First-principles data

tetragonal ordered Hg$_{0.5}$Zn$_{0.5}$S (I-42d); HSE06; calculated E$_g$ (direct) 1.62 eV; calculated SOC-corrected band gap 1.62 eV; calculated E$_g$^dir (with SOC) 1.62 eV
triclinic C$_{14}$H$_{28}$N$_2$O$_{12}$Zn (P-1); HSE06; calculated E$_g$ (direct) 4.24 eV; calculated SOC-corrected band gap 4.20 eV
tetragonal PmAsO$_4$ (I4$_1$/amd); HSE06 (remark: 4f levels left out); calculated E$_g$ (direct) 6.08 eV
monoclinic Rb$_2$ThCl$_8$ (C2/m); HSE06; calculated E$_g$ (direct) 4.35 eV; calculated SOC-corrected band gap 4.35 eV; calculated E$_g$^dir (with SOC) 4.35 eV